Calculations on monoclinic S4 Si1 Sr2 (P2$_1$/m) with DFT-PBEsol yield a K$_0$ of 39 GPa.
Calculations on inverse Heusler Mn$_2$CoGe (F-43m) (-2.25% biaxial strain in the (001) plane) with DFT (LDA) yield a DOS near E$_F$ (about ±0.2 eV) of 0.838 states/eV per atom, a mean Fermi speed of 1.321 10⁵ m/s, a DOS spin polarization near E$_F$ of 75.43 %, a largest local spin magnetic moment μ$_{spin}$ of 2.399 μB, a magneto-crystalline anisotropy energy per atom (positive values indicate an easy axis) of 0.046 meV per atom and a magneto-crystalline anisotropy energy (MAE) per volume (positive values favour an easy axis) of 0.683 MJ/m³.
Calculations on trigonal Cd1 F6 Hf1 (P3) with SevenNet-l3i5 (machine-learned potential) yield an average volume per atom of 17.7 A^3/atom.
Calculations on monoclinic Cr3 Cs1 K2 Te6 (C2/m) (spins alternating (001) planes) with DFT-r2SCAN yield a largest local spin magnetic moment μ$_{spin}$ of 3.395 μB and an energy difference ΔE relative to the ferromagnetically initialised solution of -0.55 meV per Cr atom.
With DFT-HSE06, we obtain for C3Si (Pmma) a computed E$_{gap}$ of 1.47 eV.
Calculations on γ-PdCl2 (P21/c) with rVV10 yield a m$_e$* of 0.63 m₀.
With PET-MAD-S 1.6 (machine-learned potential), we obtain for orthorhombic In2 Sb2 Se3 Te3 (Imm2) an average volume per atom of 28.5 A^3/atom.
Calculations on monoclinic As1 In1 Na1 (C2/m) (-0.5% biaxial strain in the (001) plane) with TM yield a DOS near E$_F$ (about ±0.2 eV) of 0.069 states/eV per atom.